Calculated properties

compound; symmetry; system; method; remark; mean electron mass [electron masses]
C2Br3N; Cmc21; at 3 GPa; rVV10; -; 0.96
caesium nickel fluoride (CsNiF3); Pm-3m; -; AM05+U; -; 2.44
C8H12N4; P-1; -; HSE06+D3; -; 3.04
NaHgPS4; I-4; -; BEEF-vdW; -; 0.50
CaAl2Te4; I422; (110) in-plane biaxial strain of +1%; DFT-PBEsol; -; 0.27
C2N2O; Pbca; -; rVV10; -; 0.85
BaSrFeSbO6; F-43m; -; DFT-r2SCAN; -; 0.59
C14H8S6; P21/c; at 2 GPa; PBEsol+D3(BJ); -; 1.92
LiTaO3; Cmmm; -; DFT-HSE06; -; 0.51
PN2F5; Immm; -; rev-vdW-DF2; -; 1.40
Cs4KCuO2S; P4/mmm; -; SCAN+rVV10; -; 0.59
CdI2-type hafnium(IV) sulfide; -; +2% uniaxial deformation along [0001], cell otherwise fixed; vdW-DF-C09; -; 0.52
C9H5N; P-1; +1.5% biaxial strain parallel to (001), zero out-of-plane strain; HSE06+D3(BJ); -; 2.05
BaMgO2; P4/nmm; -; DFT-PBEsol; -; 0.51
Ca2CdO3; P-3m1; -; DFT-HSE06; -; 0.39
Mg2LuBiO6; R3; -; DFT-HSE06; -; 0.47
As4GeS8; F-43m; -; DFT-PBEsol; doubtful: two programs disagree under PBEsol; 0.33
CdTiCl6; R-3; -; DFT-PBEsol; -; 1.38
InAl4P4Sb; R3m; +2% biaxial strain in the (0001) plane; DFT-r2SCAN; -; 0.37
Y2SnTe4; P1; P1 order; WC; -; 0.59
ordered In0.25Sc0.75N; R3m; +3.6% biaxial strain parallel to (0001), zero out-of-plane strain; DFT-PBEsol; -; 0.28
K2TiPoO6; Fm-3m; -; DFT-r2SCAN; -; 0.34
Mo3S4Se2; Cm; (001) in-plane biaxial strain of -1.5%; OFR2; doubtful; 0.62
BaCaZr2O6; Amm2; -; DFT-PBEsol; -; 0.74